When TS2 for Si–Ge bond cleavage in Si(GeH3)(OH)2-GeH3 (SiGe cluster model) by aqueous NH2O⁻ (3 further explicit waters, etchant at 1 mol/L, associative path; at this point: Si-Ge breaks) is calculated with B3LYP-D4/C-PCM, the length of the Si–Ge bond to the leaving group is 3.046 Å and the magnitude of the imaginary vibrational frequency is 83 cm⁻¹.
We ran B3LYP-D4/C-PCM on the third activated complex of the reaction in which HF splits the silicon–germanium bond of SiHF2-GeH3 (a cluster mimicking SiGe) in aqueous solution (3 further explicit waters, etchant at 1 mol/L, associative path; at this point: 2 H transfers) and found that its length of the Si–Ge bond to the leaving group is 4.274 Å and its magnitude of the imaginary vibrational frequency is 345 cm⁻¹.
We ran B3LYP-D4/C-PCM on the third transition state in the aqueous cleavage of the Si-Ge bond of SiH2F-GeH3 (a cluster model of SiGe) by water (3 further explicit waters, in pure water, associative path; at this point: 2 H transfers) and found that its length of the Si–Ge bond to the leaving group is 4.139 Å and its magnitude of the imaginary vibrational frequency is 1058 cm⁻¹.
When the second intermediate in the aqueous cleavage of the Si-Ge bond of SiH3-GeH3 (a cluster model of SiGe) by F⁻ (3 further explicit waters, etchant at 1 mol/L, associative path; at this point: with the bond broken and a new group on the center) is calculated with B3LYP-D4/C-PCM, the length of the Si–Ge bond to the leaving group is 3.563 Å, the Si–F bond distance (new bond) is 1.667 Å and the angle between the newly bound group and the leaving group at the reaction center is 163 °.